DFT results

[HSE] MnPdP (P4/nmm): theoretical electronic band gap = 0.0 eV
[r²SCAN] Hf3TiBi2P2 (P3m1), (11-20) surface, 7.5 Å film: average DOS within approximately ±0.2 eV of the Fermi level = 0.602 states/eV per atom
[HSE] Hf4GeSi(101) surface (No. 124), 6.1 Å slab: work function Φ = 3.4 eV
[SG4] WRu3CoSi5(110) surface (No. 99), 6.2 Å slab: average DOS within approximately ±0.2 eV of the Fermi level = 0.631 states/eV per atom
[SCAN+rVV10] Ti5MoBi2 (No. 139): average DOS within approximately ±0.4 eV of the Fermi level = 0.873 states/eV per atom
[r²SCAN] RhSn4(110) surface (No. 68), 11.1 Å slab: work function Φ = 4.3 eV
[MACE-MPA-0 (machine-learned potential)] RhPt2CuAl8 (P422), Zn substituting for Al, 1 in 16: ΔE_sub = 0.5 eV
[r2SCAN+D3(BJ)] NbOBrI2 (No. 5), neutral O vacancy defect, 30-atom supercell, referenced to the pure elements: formation enthalpy = 4.9 eV
[PBEsol+DMFT] MoVPt2Se8 (No. 3), two-dimensional structure, thickness 1 layer: max. long-lived d moment (PM state) = 1.054 μ_B, maximum instantaneous local moment of a d shell = 2.046 μ_B, quasiparticle mass renormalization = 2.136
[MACE-MPA-0+D3(BJ) (machine-learned potential)] Ag2CdSiTe4 (No. 121): bulk modulus K = 44 GPa
[HSE06+D3(BJ)] Hf2Ti2Se5Te3 (No. 6), two-dimensional structure, 3-layer stack: work function Φ = 5.0 eV
[rVV10] NbMoSe3Te (No. 164), S incorporated on the Se sublattice (site 3 of 3), site fraction 1/18: ΔE_sub = -0.4 eV
[LDA] BaRu2O8(110) surface (No. 12), 4.7 Å slab (remark: doubtful: it includes the strain energy of another functional's geometry): surface energy = 0.2 J m-2
[HSE12s] Cu2SnCl6, neutral Sn vacancy defect in a sheet, 36 atoms/cell (remark: doubtful): theoretical width of the largest electronic gap close to EF = 1.077 eV
[OFR2] Hf5Zn2Ga (No. 139): average DOS within approximately ±0.4 eV of the Fermi level = 0.812 states/eV per atom
[MACE-MPA-0+D3(BJ) (machine-learned potential)] TlCdSbBr6(11-20) surface (No. 149), 3.6 Å slab: surface energy = 0.2 J m-2
[HSE] CsAuSe2S (No. 15), neutral Se vacancy defect, 30-atom supercell, referenced to the pure elements: formation enthalpy = 0.3 eV
[GGA-PBEsol] Ta3Mo, thin film exposing the (100) face, thickness ≈ 9 Å, indexed as {110} in the underlying cubic cell, V substituted for the outermost Mo: work function Φ = 4.8 eV
[PET-MAD-S 1.6 (machine-learned potential)] Fr4Zn2Cd2SbAs3 (No. 44): average volume per atom = 36 Å^3/atom
[N12] ScCoCuIn(110) surface (No. 216), 4.4 Å slab: magnetic moment = 0.0 μ_B/atom
[r²SCAN] dugganite-type Pb3Mn3P2TeO14, neutral Pb vacancy defect, 46-atom supercell, referenced to the pure elements (remark: not the ground state): formation enthalpy = 2.5 eV
[SevenNet-l3i5 (machine-learned potential)] U2SbN2 (No. 139): arithmetic mean of the Voigt and Reuss shear moduli = 39.89 GPa, E_VRH = 104.9 GPa, c11 = 155.9 GPa, c12 = 102.2 GPa, c13 = 55.44 GPa, c33 = 129.6 GPa
[HSE] Sr5Pt2Sn (No. 140): bulk modulus K = 33 GPa
[GGA-PBEsol] CaHOF(100) surface (No. 31), 8.8 Å slab: IP = 5.4 eV